Computed values

| Compound | Symmetry | Case | Functional | Remark | Result |
|---|---|---|---|---|---|
| CuRh3 | P4/mmm | on the lattice of IrRh3 | HSE06 | - | calculated band gap E<sub>g</sub> 0.0 eV |
| orthorhombic Ba<sub>3</sub>Y | Pmm2 | - | HSE06 | - | calculated band gap E<sub>g</sub> 0.0 eV |
| trigonal CHf<sub>2</sub>N<sub>2</sub>Zr | P3m1 | - | BLYP | doubtful: it includes the strain energy of another functional's geometry | E<sub>f</sub> -1.5 eV per atom |
| Pd3Ni3Ge2Si | P-62m | - | PBEsol | - | DOS within ~0.2 eV of E<sub>F</sub> 0.277 states/eV per atom; G<sub>Hill</sub> 61.70 GPa; isotropic Young's modulus in the Voigt–Reuss–Hill (VRH) scheme 167.5 GPa; c<sub>11</sub> 267.8 GPa; c<sub>12</sub> 143.3 GPa; c<sub>13</sub> 178.2 GPa |